According to r2SCAN on HSE06 geometries, Mg(Al)-Mg(Al) in θ-aluminium oxide (space group C2/m) (charge 0, spin 1, on the Al site with 6 O at a mean 1.93 Å and the Al site with 6 O at a mean 1.93 Å, about Ci symmetry, nucleus: O with 2 Al at 1.71 to 1.73 Å and 1 Mg at 1.96 Å, 2.85 Å from the atom with the most spin, mean of 2 alike) has a quadrupole coupling eQVzz/h of ¹⁷O of 2.37 MHz and a net spin on the atom (in its Voronoi cell) of 0.050 electrons.

According to r2SCAN on HSE06 geometries, the point defect Y(Hf) in ordered Hf0.5Zr0.5O2 (space group Pc) (polar orthorhombic phase, Hf and Zr in alternate (001) planes, charge +1, spin 1, about C1 symmetry, nucleus: O with 1 Hf at 2.01 Å, 1 Zr at 2.13 Å and 1 Y at 2.40 Å, 2.36 Å from the atom with the most spin) (remark: a lower, rearranged state exists; the defect's images may have set the spin's place) has a quadrupole coupling eQVzz/h of ¹⁷O of -4.92 MHz and a net spin on the atom (in its Voronoi cell) of 0.320 electrons.

According to PBEsol on HSE06 geometries, Al on Hf's site next to interstitial H in HfO2 (space group Pca21) (charge -1, spin 1/2, about C1 symmetry, nucleus: O with 4 Hf at 2.10 to 2.27 Å, 2.27 Å from the atom with the most spin) (remark: this charge is never the stable one; the electron may be partly the host's own; the sign means little, as η is near 1) has a quadrupole coupling eQVzz/h of ¹⁷O of 1.00 MHz.